First-principles data

DFT (r2SCAN) run on RuRhSb2 (space group P2_1/c), element: Sb finished: principal EFG component V_zz at Sb = 18.09 10²¹ V/m², Sb quadrupolar asymmetry parameter η_Q = 0.92, ¹²¹Sb quadrupole coupling constant = 237.5 MHz, position of the highest-frequency Sb-121 NQR line = 63.7 MHz